At the MACE-MPA-0 (machine-learned potential) level, EuLuHgCd in I-4m2 shows a mixing energy relative to Eu2HgCd and Lu2HgCd in the Fm-3m structure of 40.70 meV per atom.